Calculated properties

Ho on SiGe(110) was studied in r2SCAN, where its interfacial energy γ equals -1.89 J/m^2.

Within r2SCAN, YSi on CdZnTe2(001) is found to have an interfacial energy γ of -0.942 J/m^2.

Ti5Si3 on SiGe(001) was studied in r2SCAN, where its interfacial energy γ equals 1.22 J/m^2.

Within r2SCAN, the V3Si/Ge(111) metal-semiconductor junction is found to have an interfacial energy γ of 0.968 J/m^2.

Within r2SCAN, MoSi2 on InP(110) is found to have an interfacial energy γ of 1.72 J/m^2.

Within r2SCAN, the Pt/InAs(110) metal-semiconductor junction is found to have an interfacial energy γ of -0.279 J/m^2.

Within r2SCAN, the Tb/In2AsP(110) metal-semiconductor junction is found to have an interfacial energy γ of -3.45 J/m^2.

the Dy/CdS(000-1) metal-semiconductor junction was studied in r2SCAN, where its interfacial energy γ equals -4.39 J/m^2.

the Sc3Si5/Si(100) metal-semiconductor junction was studied in r2SCAN, where its interfacial energy γ equals 0.934 J/m^2.

Within r2SCAN, the LaSi/GaSb(100) metal-semiconductor junction is found to have an interfacial energy γ of -0.424 J/m^2.

the Au/Cd2SeTe(110) metal-semiconductor junction was studied in r2SCAN, where its interfacial energy γ equals 0.629 J/m^2.

Within r2SCAN, the Ba/ZnS(110) metal-semiconductor junction is found to have an interfacial energy γ of -4.95 J/m^2.

Within r2SCAN, the Rh2Ge/InAlP2(110) metal-semiconductor junction is found to have an interfacial energy γ of 0.412 J/m^2.

Within r2SCAN, the Mg/AlGaAs2(110) metal-semiconductor junction is found to have an interfacial energy γ of -0.153 J/m^2.

Within r2SCAN, TiSi on ZnS(001) is found to have an interfacial energy γ of 0.215 J/m^2.

Within r2SCAN, the K/InAlAs2(001) metal-semiconductor junction is found to have an interfacial energy γ of -0.263 J/m^2.